## Ga11GeSe6S6 (P3), pair arrangement: intermediate
HSE06+D3(BJ) results
calculated widest gap near the Fermi level: 1.696 eV
calculated gap between filled and empty levels: 1.696 eV

## Pb2SeTe (P2/m), (110) surface plane, 3.8 Å thick film
PET-OMAD-S (machine-learned potential) results
surface energy: 0.49 J/m²

## CuHgSI (Pna21)
GAM results
remark: doubtful: it includes the strain energy of another functional's geometry
formation energy: -0.13 eV per atom

## CsCl-type HfRu, (110) surface plane, 18.1 Å thick film
DFT (r2SCAN) results
mean distance to the nearest neighbour: 2.743 Å
distance between the film's outermost nuclei: 16.00 Å
shortest distance between two atoms: 2.632 Å

## WMoCr, (100)-oriented film, ~9 Å thick, indexed on the ordered crystal's axes, outermost Cr replaced by Mn
DFT (r2SCAN) results
density of states within about 0.2 eV of the Fermi level: 0.719 states/eV per atom
spin polarisation near the Fermi level: -17.01 %
largest spin moment on one atom: 3.368 μB

## Hf2V3Pt (R-3m), neutral Pt-on-V antisite, 24-atom cell, from the pure elements
hybrid DFT (HSE06) results
remark: doubtful: it includes the strain energy of another functional's geometry
formation energy: -1.62 eV

## Cu2GeO3 (Cc)
MACE-MPA-0 (machine-learned potential) results
shear modulus (Hill average): 17.91 GPa
Young's modulus (Hill average): 49.29 GPa
Poisson's ratio (Hill average): 0.376
longitudinal speed of sound in a polycrystal: 4.135 km/s
transverse speed of sound in a polycrystal: 1.843 km/s
elastic Debye temperature: 263.3 K

## AgAl3As2Se2 (P-4m2), substitutional tin on the arsenic site (Sn_As), on 1 of 8 sublattice sites
DFT (r2SCAN) results
lattice constant a: 3.998 Å
lattice constant c: 12.11 Å
mean distance from the doped site to its 4 nearest neighbours: 2.609 Å
change in volume per atom: 1.655 %

## Tl2ZrSe3 (P21/m), neutral interstitial argon (Ar_i), calculated in a cell of 24 atoms
hybrid DFT (HSE06) results
largest shift of a host atom: 0.446 Å

## LaRuGe3 (I4mm), (100) surface plane, 8.8 Å thick film
r²SCAN+SOC results
remark: doubtful: it includes the strain energy of another functional's geometry
surface energy: 1.16 J/m²

## GdCuCd (P-62m), (10-10) surface plane, 19.2 Å thick film
DFT-PBEsol results
surface energy: 1.43 J/m²

## LaRh2P2 (P4/nmm), (100) surface plane, 8.3 Å thick film
r²SCAN+SOC results
surface energy: 1.10 J/m²